Within hybrid DFT (HSE06), FMoNaO3 (Pnma) is found to have an energy of formation of -2.21 eV per atom.

Ca2Cl3NNa2 (R-3m) was studied in DFT (r2SCAN), where its energy of formation equals -1.94 eV per atom.

Within DFT (PBEsol), the calcium titanium oxide CaTiO3 (R3c) is found to have an energy of formation of -3.24 eV per atom. Measurements on CaTiO3 (Pnma) find a formation enthalpy of -1660.6 kJ/mol (298 K).

Within DFT (r2SCAN), KO8P2Ta (R-3) is found to have an energy of formation of -2.66 eV per atom.

KSnSbAs2 (R3m) was studied in hybrid DFT (HSE06), where its energy of formation equals -0.28 eV per atom.

Within DFT (r2SCAN), LuPt2Te6 (P-3m1) is found to have an energy of formation of -0.70 eV per atom.

intermetallic Zr2Ti3Tc2Zn (P4/mmm) was studied in DFT (r2SCAN), where its energy of formation equals -0.31 eV per atom.

the lithium magnesium zirconium fluoride Li2MgZrF8 (I-4) was studied in DFT-LDA, where its energy of formation equals -3.68 eV per atom.

Within r²SCAN+D4, GeISb3Te5 (R3m) is found to have an energy of formation of -0.15 eV per atom.

the copper beryllium phosphide CuBeP (P4/nmm) was studied in DFT (r2SCAN), where its energy of formation equals -0.06 eV per atom.

MgSiO2(OH)2 (P21/c) was studied in r²SCAN+rVV10, where its energy of formation equals -2.24 eV per atom.

Mg3AlN3 (R3m) was studied in DFT (r2SCAN), where its energy of formation equals -1.05 eV per atom.

Within r²SCAN+rVV10, the calcium tin sulfide CaSnS2 (I41/amd) is found to have an energy of formation of -1.44 eV per atom.

CF2Ho2 (P-3m1) was studied in DFT (r2SCAN), where its energy of formation equals -2.75 eV per atom.

Cu2F3O (R-3) was studied in DFT (r2SCAN), where its energy of formation equals -1.38 eV per atom.

Within r²SCAN+rVV10, the lithium silver chloride Li4AgCl5 (C2/m) is found to have an energy of formation of -1.82 eV per atom.

Within DFT (r2SCAN), the strontium ruthenium germanide Sr2Ru2Ge (Immm) is found to have an energy of formation of -0.11 eV per atom.

the lithium nickel silicide Li3Ni2Si2 (R-3m) was studied in DFT (r2SCAN), where its energy of formation equals -0.43 eV per atom.

the hafnium zirconium iridium hydride Hf2Zr3Ir3H (P63/mcm) was studied in DFT (r2SCAN), where its energy of formation equals -0.79 eV per atom.

Within DFT (r2SCAN), ordered Mg0.5Zn0.5SiAs2 (I-4) is found to have an energy of formation of -0.34 eV per atom.

CaK6Se3Te (P63mc) was studied in r²SCAN+rVV10, where its energy of formation equals -1.44 eV per atom.

Na2TaSbO6 (P21/m) was studied in DFT (r2SCAN), where its energy of formation equals -2.33 eV per atom.

intermetallic Ba4Hg (Immm) was studied in r²SCAN+rVV10, where its energy of formation equals -0.23 eV per atom.

the strontium tantalum oxide SrTa2O6 (P-31m) was studied in r²SCAN+rVV10, where its energy of formation equals -3.29 eV per atom.